{"compound": "Pb4SbAsBr2", "space_group": "I-4m2", "system": "+4.5% isotropic strain within the (001) plane", "method": "r2SCAN", "strain energy per atom [meV per atom]": 33.79, "mean in-plane stress (negative in compression) [GPa]": 3.319}
{"compound": "Hf3ZrO8", "space_group": "Amm2", "system": "+3% biaxial strain in the (001) plane", "method": "r2SCAN", "strain energy per atom [meV per atom]": 35.79, "mean in-plane stress (negative in compression) [GPa]": 16.40}
{"compound": "Al6GaNAs6", "space_group": "Cm", "system": "uniaxial strain ε = -2.4% along [100]", "method": "PBEsol", "strain energy per atom [meV per atom]": 2.467, "axial stress under uniaxial loading (tensile positive) [GPa]": -1.546}
{"compound": "Sn3Nb2S10", "space_group": "C2/m", "system": "under +4.5% shear between [010] and [100]", "method": "PET-OMat-S+D3(BJ) (machine-learned potential)", "strain energy per atom [meV per atom]": 4.930, "τ_shear [GPa]": 1.899}
{"compound": "Sn3Ge2Si", "space_group": "P3m1", "system": "+0.75% isotropic strain within the (0001) plane", "method": "MACE-MPA-0 (machine-learned potential)", "strain energy per atom [meV per atom]": 0.801, "mean in-plane stress (negative in compression) [GPa]": 0.586}
{"compound": "ZrNiGeAs", "space_group": "P4/nmm", "system": "under +0.75% shear between [110] and [001]", "method": "PET-OMat-S (machine-learned potential)", "strain energy per atom [meV per atom]": 0.242, "τ_shear [GPa]": 0.636}
{"compound": "ordered Ta3W0.5Mo0.5", "space_group": "I4/mmm", "system": "-0.5% isotropic strain within the (110) plane", "method": "PET-OMAD-S (machine-learned potential)", "strain energy per atom [meV per atom]": 0.559, "mean in-plane stress (negative in compression) [GPa]": -1.041}
{"compound": "InLa2O2", "space_group": "I4/mmm", "system": "+1.6% isotropic strain within the (001) plane", "method": "PBEsol", "strain energy per atom [meV per atom]": 3.034, "mean in-plane stress (negative in compression) [GPa]": 1.325}
{"compound": "Mg3IrO6", "space_group": "R-3", "system": "+2% biaxial strain in the (0001) plane, other dimensions held", "method": "MACE-MPA-0 (machine-learned potential)", "strain energy per atom [meV per atom]": 7.478, "mean in-plane stress (negative in compression) [GPa]": 5.110}
{"compound": "C15 ZrCr2", "space_group": "Fd-3m", "system": "+3% biaxial strain in the (111) plane", "method": "PET-OMAD-S (machine-learned potential)", "strain energy per atom [meV per atom]": 12.44, "mean in-plane stress (negative in compression) [GPa]": 4.994}
{"compound": "TaNi3", "space_group": "Pmmn", "system": "-2% uniaxial strain along [100]", "method": "SevenNet-l3i5 (machine-learned potential)", "strain energy per atom [meV per atom]": 3.031, "axial stress under uniaxial loading (tensile positive) [GPa]": -3.905}
{"compound": "BiAs2InSe2Te4", "space_group": "Pm", "system": "+1.5% isotropic strain within the (001) plane", "method": "rev-vdW-DF2", "strain energy per atom [meV per atom]": 2.556, "mean in-plane stress (negative in compression) [GPa]": 0.939}
{"compound": "AlCu4", "space_group": "R-3m", "system": "under +5.4% shear between [0001] and [11-20]", "method": "EAM (force field)", "strain energy per atom [meV per atom]": 5.583, "τ_shear [GPa]": 2.659}
{"compound": "GaAl4NP4", "space_group": "Imm2", "system": "uniaxial strain ε = +2% along [001]", "method": "PET-OMat-S (machine-learned potential)", "strain energy per atom [meV per atom]": 2.090, "axial stress under uniaxial loading (tensile positive) [GPa]": 1.838}
{"compound": "Al2B6N5P3", "space_group": "P3m1", "system": "uniaxial strain ε = +2% along [1-100]", "method": "SevenNet-0 (machine-learned potential)", "strain energy per atom [meV per atom]": -12.70, "axial stress under uniaxial loading (tensile positive) [GPa]": -5.110}
{"compound": "Cu2Sr2O5", "space_group": "Pbam", "system": "+2.4% uniaxial deformation along [100], cell otherwise fixed", "method": "HSEsol", "strain energy per atom [meV per atom]": 3.682, "axial stress under uniaxial loading (tensile positive) [GPa]": 4.009}
{"compound": "Rh7Au", "space_group": "Fm-3m", "system": "+2.4% uniaxial deformation along [110], cell otherwise fixed", "method": "SevenNet-0 (machine-learned potential)", "strain energy per atom [meV per atom]": 8.266, "axial stress under uniaxial loading (tensile positive) [GPa]": 7.124}
{"compound": "wurtzite-stannite SnHgAg2Se4", "system": "uniaxial strain ε = +1% along [001]", "method": "SOGGA", "strain energy per atom [meV per atom]": 0.479, "axial stress under uniaxial loading (tensile positive) [GPa]": 0.580}
{"compound": "Na3TeF", "space_group": "Pm-3m", "system": "+1.5% biaxial (001) strain at constant perpendicular cell length", "method": "PET-MAD-S 1.6+D3(BJ) (machine-learned potential)", "strain energy per atom [meV per atom]": 2.575, "mean in-plane stress (negative in compression) [GPa]": 1.388}
{"compound": "Mo3NbSe7Te", "space_group": "P3m1", "system": "+2% isotropic strain within the (0001) plane", "method": "rev-vdW-DF2", "strain energy per atom [meV per atom]": 9.781, "mean in-plane stress (negative in compression) [GPa]": 3.695}
{"compound": "Mo4NbAl3", "space_group": "P4/mmm", "system": "-1% isotropic strain within the (100) plane", "method": "PET-OMat-S (machine-learned potential)", "strain energy per atom [meV per atom]": 3.958, "mean in-plane stress (negative in compression) [GPa]": -4.016}
{"compound": "Al4Ga3Ba2Ge", "space_group": "P-4m2", "system": "+4.5% isotropic strain within the (001) plane", "method": "HSE06", "remark": "doubtful", "strain energy per atom [meV per atom]": 29.12}
{"compound": "AlInSe3", "space_group": "Cmc21", "system": "+3% isotropic strain within the (010) plane", "method": "rev-vdW-DF2", "strain energy per atom [meV per atom]": 13.90, "mean in-plane stress (negative in compression) [GPa]": 2.782}
{"compound": "GaBPAs", "space_group": "R3m", "system": "+2.4% biaxial strain in the (0001) plane", "method": "LDA", "strain energy per atom [meV per atom]": 13.48, "mean in-plane stress (negative in compression) [GPa]": 5.263}